According to RPBE//rev-vdW-DF2, SiBrI adsorbed on Si-terminated NbSi2(10-12) (remark: the same calculation in rev-vdW-DF2 missed its lab check; some starts fell apart, so it may be short-lived) has a ΔE_form (ref. HBr(g), SiH₄(g), HI(g), H₂(g)) of -1.47 eV. According to optB88-vdW//rev-vdW-DF2, the Rh(CH₂CHCHCH) adsorbate on Rh(111) (remark: the same calculation in rev-vdW-DF2 missed its lab check) has a ΔEf (vs. Rh(s), CH₄(g), H₂(g)) of 4.16 eV. At the DD-PBE0 level, N_O in amorphous In-Ga-Zn-O (In:Ga:Zn = 4:1:1) (O site, original bond lengths Ga–O 1.98 Å, Zn–O 2.05 Å, In–O 2.11 and 2.21 Å, EF at the CBM, referenced to ½N₂ and ½O₂) (remark: a learned potential made the glass; not checked against measurements, and a related check on crystals missed; one site in one model; may include the glass's own relaxation; includes a lasting rearrangement of the glass) shows an E_f (q = +1) of 5.41 eV. According to optB88-vdW//rev-vdW-DF2, the CH₃N(C)CHC adsorbate on Ni(111) (remark: the same calculation in rev-vdW-DF2 missed its lab check) has a formation energy referenced to gas-phase CH₄, NH₃ and H₂ of 4.76 eV. According to RPBE//rev-vdW-DF2, SiHI2 adsorbed on Si-terminated tetragonal MoSi2(112) precovered with 16.9 Si per nm² (1.24 nm² cell) (remark: the same calculation in rev-vdW-DF2 missed its lab check on clean surfaces; the surface itself rearranges; the layer rearranges into a lower form than its reference; the layer has a lower arrangement that the search missed) has a formation energy referenced to gas-phase HI, SiH₄ and H₂ of -1.54 eV. At the RPBE//rev-vdW-DF2 level, adsorbed Cu(CH₃NC(CH₃)NCH₂) on Cu(111) (remark: the same calculation in rev-vdW-DF2 missed its lab check) shows a formation energy w.r.t. Cu(s) + CH₄(g) + NH₃(g) + H₂(g) of 7.07 eV. According to r2SCAN, an O vacancy near the interface of amorphous ZrO2 on amorphous Al2O3 (4.2 Å into the amorphous ZrO2 from interface 1, at a site bonded to 3 Zr, Fermi level at the VBM of amorphous ZrO2, against O2 molecules) (remark: one site in one model; a nearby site is lower; a lower state of another sort isn't counted; a lower structure may be missing; not checked against measurements) has an E_f (q = +2) of -0.50 eV. At the HSE06 level, Cl_i defect in amorphous In-Ga-Zn oxide, cation ratio In:Ga:Zn = 1:4:1 (vs. ½Cl₂, Fermi level set to the CB edge, relaxed site structure for q = -1: twofold-coordinated chloride, r(Cl–Ga) = 2.30 Å and r(Cl–In) = 2.55 Å) (remark: a learned potential made the glass; not checked against measurements; one site in one model; includes a lasting rearrangement of the glass) shows an E_f (q = -1) of -0.74 eV. At the rev-vdW-DF2 level, atomic H adsorbed on Ir(111) precovered with 1.2 (MeCp) per nm² (lateral cell area: 1.61 nm²) (remark: this method missed its lab check on clean surfaces) shows a formation energy with H₂(g) as the reference state of -0.43 eV. At the r2SCAN+rVV10//rev-vdW-DF2 level, cyclo[CH2CH2CHCHCH] adsorbed on Ni/Si-terminated NiSi(010) (axes b < a < c) (remark: the same calculation in rev-vdW-DF2 missed its lab check) shows a formation energy ΔEf with respect to gaseous CH₄ and H₂ of 3.92 eV. According to r2SCAN+rVV10//rev-vdW-DF2, CH on the (0001) surface of ruthenium precovered with 5.9 iodine atoms per nm² (lateral cell area: 1.02 nm²) (remark: the same calculation in rev-vdW-DF2 missed its lab check on clean surfaces) has a formation energy ΔEf with respect to gaseous CH₄ and H₂ of 0.98 eV and a change in adsorbate binding energy from the clean surface (positive = weakened, negative = strengthened) of 0.54 eV. At the r2SCAN level, O interstitial in low-density amorphous InGaZnO₄ (4.75 g/cm³) (at a site where it rests at charge 0 as a peroxide ion, with O bonded to Ga at 1.90 Å, Ga at 1.95 Å, and O bonded to Zn at 2.07 Å, In at 2.33 Å, Fermi level at the conduction band minimum, against ½O2) (remark: a learned potential made the glass; not checked against measurements, and a related check on crystals missed; one site in one model) shows an E_f (q = 0) of 0.81 eV and an E_f (q = -2) of -0.92 eV.